formula; symmetry; theory; remark; result
orthorhombic C5H4O3N2; #36; r2SCAN+rVV10 shifted to the HSE06 gap; -; "long-wavelength refractive index 1.79; high-frequency relative permittivity 3.21; refractive index at a wavelength of 589 nm 1.84; long-wavelength refractive-index anisotropy 0.562; birefringence Δn at 589 nm 0.626; reciprocal dispersive power 24"
DyCo4B4; P42/nmc; DFT-r2SCAN; -; "ħω_p 2.20 eV; rms band velocity at the Fermi level 2.16 ×10⁵ m/s; product of resistivity and mean free path 24.7 ×10⁻¹⁶ Ω m²; lowest Drude plasma frequency 1.42 eV; maximum plasma energy ħω_p 2.50 eV; ρ0λ along the best axis 20.1 ×10⁻¹⁶ Ω m²"
triclinic Y14Ge4O29F5; #1; DFT-r2SCAN; -; "onset of opposite-spin states below the top of the valence band 0.23 eV; width of the fully spin-polarized energy window above the CBM 4.09 eV"
orthorhombic AlPt6Mn5; #65; DFT-r2SCAN; -; calculated electronic band gap 0.00 eV
Y3Ru; Pnma; DFT-r2SCAN; -; "occupation n_4d per Y atom 2.0; occupied Y 4d band center relative to the Fermi level -1.61 eV; occupation n_4d per Ru atom 7.6; occupied Ru 4d band center relative to the Fermi level -2.06 eV"
tetragonal AlLaGe; #109; DFT-r2SCAN; -; ΔEf -0.80 eV per atom
rhombohedral Sn3AgRb2S8; #160; r2SCAN+rVV10; -; volume per atom 28.3 Å³/atom
rhombohedral RuIn3Na4O8; #166; DFT-r2SCAN; -; "mean Na Bader volume 7.9 Å3; mean In Bader volume 11.8 Å3; mean Ru Bader volume 12.8 Å3; mean O Bader volume 14.1 Å3"
orthorhombic Tl3I2Br; #71; r2SCAN+rVV10; -; "C11 29.8 GPa; C12 4.8 GPa; C13 25.2 GPa; C22 48.0 GPa; C23 4.1 GPa; C33 28.7 GPa"
orthorhombic RhSc2Y; #63; DFT-r2SCAN; -; "mean Y Bader volume 21.3 Å3; mean Sc Bader volume 17.9 Å3; mean Rh Bader volume 35.7 Å3"
hexagonal AlCoY; #189; DFT-r2SCAN; -; "occupation n_4d per Y atom 2.2; occupied Y 4d band center relative to the Fermi level -2.14 eV; occupation n_3d per Co atom 7.9; occupied Co 3d band center relative to the Fermi level -1.71 eV; occupation n_3p per Al atom 2.3; occupied Al 3p band center relative to the Fermi level -2.64 eV"
tetragonal ZrTlRb2OF5; #107; DFT-r2SCAN; -; volume per atom 20.5 Å³/atom
tetragonal InPt2Zr2Sb; #122; DFT-r2SCAN; -; incompressibility 142 GPa
cubic HfURa2O6; #225; r2SCAN+U; -; "first-neighbor distance r(Hf–O) 2.10 Å; first-neighbor distance r(U–O) 2.26 Å; first-neighbor distance r(Ra–O) 3.08 Å"
Ba2LaFe2O7; I4/mmm; r2SCAN+U; metallic, and in good metals electrons carry most of the heat; "Pugh's ratio B/G 2.04; longitudinal sound velocity 5.82 km/s; transverse sound velocity 3.17 km/s; average sound velocity 3.54 km/s; ΘD 440 K; glass limit of κ_lat 1.2 W/m-K"
tetragonal Pd2Ca4N; #139; DFT-r2SCAN; -; "occupation n_4d per Pd atom 9.8; occupied Pd 4d band center relative to the Fermi level -2.59 eV; occupation n_2p per N atom 4.9; occupied N 2p band center relative to the Fermi level -2.11 eV"